DFT results

r2SCAN predicts that Hg<sub>3</sub>BeTe<sub>3</sub>S in Pm has an enthalpy of mixing ΔH<sub>mix</sub> from the Amm2 end members BeHg<sub>3</sub>Te<sub>4</sub> and BeHg<sub>3</sub>S<sub>4</sub> of 26.69 meV atom⁻¹.
r2SCAN gives rhodium on the silicon site (Rh<sub>Si</sub>) in Nb<sub>3</sub>Si<sub>2</sub> in P4/mbm (on 1 of 12 sublattice sites) a DOS within ~0.4 eV of E<sub>F</sub> of 0.476 states/eV per atom.
HSE06 gives rhodium on the zinc site (Rh<sub>Zn</sub>) in chalcopyrite ZnGeAs<sub>2</sub> (on 1 of 8 sublattice sites) a theoretical highest occupied to lowest unoccupied eigenvalue gap of 0.000 eV.
HSE06 gives Au<sub>2</sub>TlRbI<sub>4</sub> in I222 a ΔE<sub>f</sub> of -0.74 eV atom⁻¹.
PBEsol gives Ru4SiGe in Pmn21 a ΔE<sub>f</sub> of -0.27 eV atom⁻¹.
HSE06 predicts that Mg<sub>2</sub>SeTe in Cm has a unit-cell parameter a of 14.54 angstrom, a b of 4.391 angstrom and a lattice constant c of 7.602 angstrom.
r2SCAN+D3(BJ) gives Nb3WS8 in R-3m a DOS within ~0.4 eV of E<sub>F</sub> of 0.497 states/eV per atom and an enthalpy of mixing ΔH<sub>mix</sub> from the R-3m end members NbS<sub>2</sub> and WS<sub>2</sub> of 6.933 meV atom⁻¹.
r2SCAN predicts that a slab model of the (010) surface of RuTa (~10 Å thick, outermost Ru replaced by Co) has a DOS within ~0.2 eV of E<sub>F</sub> of 0.594 states/eV per atom, a spin polarization near E<sub>F</sub> of -6.95 % and a maximum spin magnetic moment on a single atom of 1.559 μ_B.
HSEsol gives the (001) face of CdPdCa in Pnma (8.4 Å slab) a work function of 2.90 eV.
PBEsol0 predicts that Al<sub>2</sub>Zn<sub>3</sub>Se<sub>6</sub> in R3 has a theoretical widest band gap in the vicinity of the Fermi level of 3.373 eV and a theoretical highest occupied to lowest unoccupied eigenvalue gap of 3.373 eV.
SOGGA11 predicts that antimony on the sulfur site (Sb<sub>S</sub>) (next to 2 Sn and 1 Zr) in Sn<sub>2</sub>TiZrS<sub>8</sub> in P2/m (on 1 of 16 sublattice sites) (remark: doubtful: it includes the strain energy of another functional's geometry) has a substitution energy of 1.00 eV.
PBEsol gives a neutral nickel monovacancy (V<sub>Ni</sub>) (site 2 of 8) in Ni<sub>31</sub>Si<sub>12</sub> in P321 (simulation box of 43 atoms) a DOS within ~0.4 eV of E<sub>F</sub> of 0.678 states/eV per atom.
r2SCAN+rVV10 predicts that Mg12RhIn3 in P4/mmm has a DOS within ~0.4 eV of E<sub>F</sub> of 0.379 states/eV per atom.
r2SCAN+D3(BJ)-ATM+SOC predicts that Au<sub>4</sub>AgMgCa in I-4m2 has a ΔE<sub>f</sub> of -0.55 eV atom⁻¹.
r2SCAN gives arsenic on the antimony site (As<sub>Sb</sub>) (site 2 of 5) in BeSb<sub>2</sub> in C2/c (on 1 of 32 sublattice sites) a substitution energy of -0.19 eV.
GW (G0W0@r2SCAN) predicts that the (11-20) surface of YScCSe in R3m (5.4 Å film) has a theoretical band gap of 1.62 eV.
r2SCAN predicts that the (110) face of AlGaSb<sub>2</sub> in I-42d (4.3 Å slab) has an IP of 5.21 eV.
r2SCAN predicts that Cu<sub>4</sub>La<sub>2</sub>As<sub>2</sub>P in C222<sub>1</sub> has an avg. distance from As to its 4 NNs of 2.434 angstrom.
MACE-MPA-0 (machine-learned potential) gives magnesium on the zinc site (Mg<sub>Zn</sub>) (next to 4 Sc, 3 Zn and 4 Zr) in Zn<sub>2</sub>Zr<sub>3</sub>Sc<sub>2</sub> in R3m (on 1 of 8 sublattice sites) a substitution energy of 0.71 eV.
r2SCAN predicts that the (100) face of WHfO<sub>4</sub> in P4/nmm (3.5 Å slab) has an IP of 3.87 eV.
r2SCAN gives the (101) surface of RhCo in I41/amd (13.0 Å film) a magnetization M of 1.53 Bohr magnetons per atom.
r2SCAN gives Ni substituting for Al in TaIr3Al2 in P4/mmm (1 in 8) a DOS within ~0.4 eV of E<sub>F</sub> of 0.378 states/eV per atom, a spin polarization near E<sub>F</sub> of -11.14 % and a maximum spin magnetic moment on a single atom of 1.088 μ_B.
r2SCAN predicts that P_{As} in MnY₆As₂ in P31m, trigonal (1/6 substitution) (remark: doubtful) has a substitution energy of 0.15 eV.
TM predicts that Bi<sub>3</sub>Ga<sub>3</sub>Zr<sub>10</sub> in P-62m has a DOS within ~0.4 eV of E<sub>F</sub> of 0.655 states/eV per atom.